Calculated properties

## ordered Hf0.5Zr2.5Si2 (space group P4/m, No. 83), (211)-oriented surface
r²SCAN results
work function: 3.7 eV

## Mo5Mn (space group P4/mmm, No. 123), (102)-oriented surface
r²SCAN results
work function: 4.3 eV

## BiNiTe (space group Pmn21), (110) surface, no spin
r2SCAN+rVV10 results
work function: 4.5 eV

## Sc5Sb4Te (space group Immm, No. 71), (105)-oriented surface
r2SCAN+rVV10 results
work function: 4.0 eV

## Zr6CoGa2 (space group P-62m, No. 189), (10-10)-oriented surface
r²SCAN results
work function: 3.7 eV

## TcIr3 (space group P63/mmc, No. 194), (10-11)-oriented surface
r²SCAN results
work function: 4.8 eV

## Hf4PdCu (space group Cmmm, No. 65), (131)-oriented surface
r²SCAN results
work function: 4.0 eV

## NdCd12 (space group I4/mmm, No. 139), (001)-oriented surface
r²SCAN results
work function: 4.0 eV